r²SCAN+rVV10 run on triclinic C4H8AgFN8 in P-1, triclinic finished: electron mass (at 3° from [101]) = 0.80 m_e, electron mass (at 19° from the normal to the ac plane) = 2.6 m_e, electron mass (at 24° from [1−1−1]) = 13 m_e
r2SCAN run on Pb2In2Si2O9 in Pna21 finished: electron mass (along a) = 0.62 m_e, electron mass (along b) = 0.97 m_e, electron mass (along c) = 1.3 m_e
r2SCAN run on tetragonal ordered ZnSn0.5Ge0.5As2 in I-4, tetragonal finished: electron mass (in the ab plane) = 0.041 m_e, electron mass (along c) = 0.043 m_e
r2SCAN run on monoclinic Sr2CePaO6 in P2_1/c, monoclinic finished: electron mass (at 13° from a) = 15 m_e, electron mass (at 13° from the normal to the ab plane) = 42 m_e